Hf3S4SeTe [Cm], sheet, 1 layer by rVV10 -> formation energy from the elements -1.37 eV per atom
orthorhombic AlYGeO₅ [Pbam] by SevenNet-0+D3(BJ) (machine-learned potential) -> formation energy from the elements -2.88 eV per atom